First-principles data

| compound | symmetry | case | functional | remark | result |
|---|---|---|---|---|---|
| (101)-oriented alpha-cristobalite SiO2 with 4.9 Q3 Si-OH surface sites per nm² | - | band of the antisymmetric C-H stretch of CH2 bonded to C and Zn (mixed with the antisymmetric C-H stretch of CH3 bonded to C; one mode per cell) at the reacting site after the step Hf-O-H* + ZnEt2 → Hf-O-ZnEt* + C2H6 (earlier: HfCl4 binds at O-H and loses Cl as HCl, then H2O replaces the grafted group's Cl with OH, releasing HCl (three times)), 1.6 nm² cell | DFT (PBEsol) | not checked against measurements; another conformer than in r2SCAN+rVV10; the product may have lower forms | out-of-plane IR intensity per cell 0.2 km/mol |
| ordered Hf0.5Zr0.5O2 | Pc, no. 7 | nearest-neighbor C(O)–Sr(Hf) pair, polar orthorhombic phase, Hf and Zr in alternate (001) planes, charge -1, spin 1/2, on the O site with 2 Hf and 1 Zr at a mean 2.11 Å, about C1 symmetry, nucleus: O with 2 Zr at 2.05 to 2.18 Å and 1 Hf at 2.12 Å, 2.83 Å from the atom with the most spin | r2SCAN on HSE06 geometries | in a test radical the isotropic part was over 25% off the all-electron value | isotropic ¹⁷O HFCC -14.5 MHz; anisotropic part b of the ¹⁷O hyperfine interaction (A∥ = a_iso + 2b) -3.93 MHz |
| Zr single atom + V_Se(top) in free-standing 1T-HfSe2 monolayer | - | at the transition state for passing through | r2SCAN+rVV10 | the spin state depends on the k-mesh | Hirshfeld magnetic moment of Zr 0.45 μ_B; total magnetic moment 0.0 μ_B |
| low-density a-InGaZnO4 (ρ = 5.53 g/cm³) | - | O atom (neighbours Ga at 1.88 Å (which has 4 O), Ga at 1.89 Å (5 O), Ga at 1.93 Å (5 O)), defect-free, quenched sample 7, 1 eV broadening, energy scale calibrated to ZnO's measured peak | r2SCAN with a full core hole | such values missed their lab check; a learned potential made the glass | oxygen K-edge XAS onset (0.25 Mb cross-section threshold) 532.86 eV; intensity-weighted mean energy of the O K-edge absorption (528–548 eV) 538.85 eV; oxygen K-edge absorption peak energy (1st of 2 peaks) 534.8 eV; O K-edge absorption peak energy (2nd of 2 peaks) 539.1 eV |
| cubic wolfram (W) | Pm-3n, no. 223 | point defect Pd(W), the lowest of the inequivalent sites | r2SCAN meta-GGA | not checked against measurements | dissolution energy of Pd, referenced to bulk Pd 0.65 eV |
| amorphous ternary oxide containing indium and zinc in a mole ratio of 1 to 3 | - | Zn atom (bonded to 4 O at 1.94 to 2.17 Å), defect-free, quenched sample 5 | LAK on r2SCAN geometries | such values missed their lab check; a learned potential made the glass | ⁶⁷Zn C_Q 27.2 MHz |
| HfO2 | Pca21 | Sc on Hf's site, charge 0, spin 1/2, about C1 symmetry, nucleus: Sc with 7 O at 2.11 to 2.31 Å, part of the defect, 2.16 Å from the atom with the most spin | PBEsol on HSE06 geometries | transition-metal guests' couplings missed their lab check; a lower, rearranged state exists; the electron may be partly the host's own | isotropic ⁴⁵Sc hyperfine coupling constant A_iso -9.83 MHz; ⁴⁵Sc dipolar hyperfine coupling constant T (A∥ = a_iso + 2T) -0.26 MHz |
| rutile germanium(IV) oxide | P42/mnm, no. 136 | point defect W(Ge), charge +2 | DFT (PBEsol) | - | interatomic separation r(W-O) for the 4 O atoms closest to W 1.90 Å; W–O distance (5th to 6th nearest O atoms) 1.93 Å |
| tetragonal ordered AlSb0.5As0.5 | P-4m2, no. 115 | point defect O(i), an ordered alloy | r2SCAN+rVV10 with HSE06 band edges | a lower state may be missing; a charge may not be stable | highest stable defect charge state 1 e |
| TS of the oxidative addition Ir(CH2CHCH2)(CO)2(g) + CH3OH(g) → IrH(CH2CHCH2)(CH3O)(CO)2(g) | - | singlet path | ωB97X-D3(BJ) | - | imaginary frequency ν‡ (absolute value) 1301 cm-1; Hirshfeld charge of the first reactant fragment 0.13 e |
| C-type yttrium sesquioxide | - | nearest-neighbor Ca(Y)–Zr(Y) pair, charge -1, spin 1/2, on the Y site with 6 O at a mean 2.28 Å and the Y site with 6 O at a mean 2.28 Å, about C1 symmetry, nucleus: O with 1 Zr at 2.17 Å, 2 Y at 2.26 to 2.35 Å and 1 Ca at 2.44 Å, 2.17 Å from the atom with the most spin | HSE06 hybrid DFT | - | isotropic ¹⁷O HFCC -14.3 MHz; anisotropic part b of the ¹⁷O hyperfine interaction (A∥ = a_iso + 2b) -1.78 MHz; electric quadrupole interaction constant eQV_zz/h of O-17 -1.42 MHz; ηQ 0.58; integrated spin magnetization in the atom's Voronoi volume 0.014 electrons; atomic s spin population ρs (PAW sphere) 0.002 electrons |
| amorphous Ga2O3 | - | Ga atom (neighbours O at 1.78, 1.80, 1.87 and 1.90 Å; nearest metal Ga at 2.99 Å; 2.41 Å from the defect) at interstitial H (charge +1; as a hydroxyl; nearest metals Ga at 2.4 Å, Ga at 2.4 Å, Ga at 2.8 Å, Ga at 3.0 Å and Ga at 3.3 Å) | r2SCAN meta-GGA | not checked against measurements; a learned potential made the glass; without the cell's charged background, about 0.2 eV higher per unit of positive charge; with the core hole its sign may differ | initial-state ΔBE(Ga 1s) vs. the Ga mean in the defect-free film 0.29 eV; initial-state Ga 1s core-level binding energy shift relative to the same atom in the defect-free structure 0.43 eV |
| single silver adatom at the B-type step edge, with its triangular microfacet, on rhodium (111) | - | - | RPBE | - | step attachment energy at the ascending step edge, relative to the terrace (negative if bound to the step) -0.371 eV |
| solid Ru(C10H16)(cod) (C10H16 has SMILES C=C[CH-]CCC(C)=C([CH2-])C) | - | molecular crystal, space group Pbca, 8 formula units per primitive cell | rev-vdW-DF2 | - | crystal density 1.563 g/cm^3; minimum cell length 8.748 Å; intermediate lattice parameter 14.166 Å; maximum cell length 23.697 Å |
| TiAl | P4/mmm | free-standing 1.01 nm diameter [100] nanowire, indices of the four-atom cell, 20 atoms per repeat, as Al10Ti10 | PBEsol on rescaled r2SCAN geometries | not checked against measurements | formation energy per atom relative to the parent bulk crystal at 0 K 0.916 eV atom⁻¹; surface excess energy based on nominal area at 0 K 2.34 J m-2 |
| H-terminated Ge(110) (one H per surface Ge atom) | - | etch step (*Ge)(*GeH)2Ge• + CHF3(g) → (*Ge)(*GeH)2GeF + CHF2(g) (the dangling bond taking F from CHF3), 1.36 nm² cell | rev-vdW-DF2//r2SCAN+rVV10 | not checked against measurements | adsorption energy ΔE_ads of the unreacted species (more negative = more strongly bound) -0.17 eV; net energy change from isolated reactants to isolated products 0.66 eV; ΔE_rxn from isolated reactants to adsorbed products (before desorption) 0.53 eV; E_des of the gaseous product 0.13 eV |